Within PW91, Co2CSe [Pmn21] (remark: doubtful: it includes the strain energy of another functional's geometry) is found to have a formation energy of 0.1 eV/atom.

MoN (11-20) [P63/mmc] (5.6 Å thick layer) was studied in GGA-PBE, where its density of states within about 0.2 eV of the Fermi level equals 0.556 states/eV per atom.

Within GGA-PBEsol, the Va_Ge× defect (site 2 of 2) in ordered Ge0.2Si0.8 [R3m] (30-atom host supercell) is found to have a mean outward shift of the defect site's first shell of neighbours of -0.390 Å and a largest shift of a host atom of 0.662 Å.

Within rVV10, an atomically thin sheet of MgSiTe3 [R3m] (number of layers: 2) is found to have a cleavage energy of 0.4 J/m2.

Co3Au [Pm-3m] was studied in GGA-PBE (remark: doubtful: it includes the strain energy of another functional's geometry), where its formation energy equals 0.2 eV/atom.

Within HSE06@PBE, Al2O3 [R3m] is found to have a theoretical widest gap near the Fermi level of 6.070 eV and a theoretical gap between filled and empty levels of 6.070 eV. In the lab, Al2O3 (sapphire, R-3c) shows a band gap of 9.0 eV.

SnC (10-10) [P63mc] (H-terminated 12.3 Å slab) was studied in GGA-PBEsol, where its surface energy relative to the bulk and H2 molecules equals -0.168 J/m².

Bi2Sb2S3Te3 (010) [Cm] (4.1 Å thick layer) was studied in HSE06@PBE, where its theoretical band gap equals 2.1 eV.

Within r2SCAN+D3(BJ), the Se_S× defect in Hf3SSe2Te3 [P3m1] (36-atom host supercell, chemical potentials taken from the elemental phases) is found to have a formation energy of 0.5 eV.

Within DFT-LDA, CdZn2Se3 [P3m1] is found to have a theoretical widest gap near the Fermi level of 0.536 eV and a theoretical gap between filled and empty levels of 0.536 eV.

The (001) surface of γ-SnF2 [P41212] (6.1 Å film) was studied in GGA-PBE, where its electron affinity equals 2.5 eV.

Within PET-OMat-S (machine-learned potential), V2CO [R-3m] is found to have an elastic constant C44 of 95.08 GPa.